First-principles data

Calculations on InAsS₄ [I4̄] with HISS+SOC yield a theoretical minimum direct band gap of 4.112 eV, a reciprocal of the direction-averaged inverse hole effective mass of 0.946 m_0, a Hill shear modulus of 11.28 GPa, a VRH-averaged elastic modulus E of 28.01 GPa, an elastic modulus C11 of 31.19 GPa and an elastic modulus C12 of 2.75 GPa.
With r2SCAN, we obtain for Ba₂CaF₆ [I4/mmm] an electron band mass of 0.63 m_0.
Calculations on SnV₂S₅Te [P3m1] (+1.5% biaxial (0001) strain at constant perpendicular cell length) with PBEsol+DMFT yield a max. long-lived d moment (PM state) of 0.700 Bohr magnetons, a largest instantaneous d-shell magnetic moment of 1.918 Bohr magnetons and a quasi-particle mass in units of the bare band mass of 1.614.
With HSE06, we obtain for Zr₂VCo₂Cu [P1] a N(E) within ~0.4 eV of EF of 0.681 states/eV per atom.
With RS-DDH, we obtain for Li₄SiGeS₆ [Cm] a theoretical bandgap of 2.91 eV.
Calculations on Lu2SSe2 [Immm] with HSE06 yield a theoretical bandgap of 1.79 eV.
Calculations on MgHg₂Be₂Te₅ [I4̄m2] with PET-OMat-S (machine-learned potential) yield a lowest zone-center optical phonon frequency (negative if imaginary) of 22.29 cm^-1.
With HSE06, we obtain for InYSe₂ [C2/c] a N(E) within ~0.2 eV of EF of 0.217 states/eV per atom.